Crystal; Symmetry; Theory; Result
Co₃Pt; Pmmm, No. 47; DFT (r2SCAN); computed band gap 0.00 eV
LiZrSe₂; P-3m1, No. 164; DFT (r2SCAN); "reflectance (450 nm) 23 %; reflectance (550 nm) 32 %; reflectance (633 nm) 22 %; reflectance (650 nm) 19 %"
CaFeC; P4/nmm, No. 129; r²SCAN+rVV10; "elastic constant (C11) 162 GPa; elastic constant (C12) 46.0 GPa; elastic constant (C13) 23.3 GPa; elastic constant (C33) 94.6 GPa; elastic constant (C44) 19.7 GPa; elastic constant (C66) 91.1 GPa"
RhPt9Sn2; P4/mmm; DFT (r2SCAN); "elastic constant (C11) 293 GPa; elastic constant (C12) 201 GPa; elastic constant (C13) 197 GPa; elastic constant (C33) 284 GPa; elastic constant (C44) 68.1 GPa; elastic constant (C66) 80.0 GPa"
PdInSn₂; P2₁/m, No. 11; DFT (r2SCAN); "states at the Fermi level per eV per atom of its element (Pd 4d) 0.24; states at the Fermi level per eV per atom of its element (In 5s) 0.14; states at the Fermi level per eV per atom of its element (In 5p) 0.33; states at the Fermi level per eV per atom of its element (Sn 5s) 0.12; states at the Fermi level per eV per atom of its element (Sn 5p) 0.29"
CaV₂Ir₂; I4/mmm, No. 139; DFT (r2SCAN); "states at Fermi level with spin-orbit coupling 0.61 per eV per atom; cohesive energy with spin-orbit coupling 5.33 eV/atom"
La5IrIn; P4/mmm; DFT (r2SCAN); net moment 0.00 μB/atom
NiCo₂IrSe₈; P2/m, No. 10; DFT (r2SCAN); "plasma frequency 1.64 eV; rms Fermi velocity 2.96 ×10⁵ m/s; resistivity times mean free path 60.4 ×10⁻¹⁶ Ω m²; lowest plasma frequency 1.39 eV; highest plasma frequency 1.95 eV; resistivity times mean free path along best axis 50.6 ×10⁻¹⁶ Ω m²"